First-principles data

We ran RPBE on a single Bi atom adsorbed at an A-type, square-microfaceted step of Au(111) (remark: the same calculation in r2SCAN+rVV10 missed its lab check on barriers) and found that its hop barrier on the terrace at the top of the step is 0.119 eV, its hopping activation energy along the base of the step is 0.481 eV, its activation energy for hopping down over the step edge, starting at the upper edge is 0.421 eV, its E_ES (hopping), descent saddle relative to terrace saddle is 0.103 eV, its E_a for step descent by exchange (initial state at the upper step edge) is 0.052 eV and its E_ES (exchange), descent saddle relative to terrace saddle is -0.266 eV.

We ran RPBE on a single W adatom at a B step (with a triangular microfacet) of Ir(111) (remark: the same calculation in r2SCAN+rVV10 missed its lab check on barriers; the search for paths was incomplete; the adatom is metastable, as it's lower once it enters or rearranges the surface; a saddle lies slightly off the traced path) and found that its hop barrier on the terrace at the top of the step is 0.638 eV, its hopping activation energy along the base of the step is 0.850 eV, its activation energy for hopping down over the step edge, starting at the upper edge is 0.583 eV, its E_ES (hopping), descent saddle relative to terrace saddle is 0.229 eV, its E_a for step descent by exchange (initial state at the upper step edge) is 0.395 eV and its E_ES (exchange), descent saddle relative to terrace saddle is 0.040 eV.